Simulation summary

tetragonal Cu$_2$MoSe$_4$ (P-42c, tetragonal); DD-r2SCANH with spin-orbit coupling; calculated energy gap 1.44 eV
GeH2Cl2 (Cmc21); HSE06 hybrid DFT; calculated energy gap 6.13 eV
cubic Ba$_2$AgBi (Fm-3m, cubic); HSE06 hybrid DFT; calculated energy gap 0.32 eV
orthorhombic Ti$_3$Rh$_3$As$_2$Te (Imm2, orthorhombic); r2SCAN meta-GGA; calculated energy gap 0.00 eV
RbNbF6 (Fm-3m); G0W0 with spin-orbit coupling; calculated energy gap 10.69 eV
orthorhombic MnCrSe$_2$ (Pnnm, orthorhombic); r2SCAN meta-GGA; calculated energy gap 0.00 eV
cubic calcium hexafluorozirconate; HSE06 hybrid DFT; calculated energy gap 9.32 eV
tetragonal LiBF$_4$ (lithium fluoroborate) (I4$_1$/amd, tetragonal); GW (G0W0@r2SCAN); calculated energy gap 14.82 eV
orthorhombic Tl$_2$CdSnS$_4$ (Pmma, orthorhombic); HSE06 hybrid DFT; calculated energy gap 0.54 eV
cubic Ra$_2$BiTaO$_6$ (Fm-3m, cubic); HSE06 with spin-orbit coupling; calculated energy gap 3.02 eV
monoclinic Cs$_2$InGaH$_4$ (P2$_1$/m, monoclinic); DD-r2SCANH with spin-orbit coupling; calculated energy gap 1.41 eV
PdCs$_2$I$_2$Br$_4$ (P4/mmm), spin-paired calculation; HSEsol; calculated energy gap 0.23 eV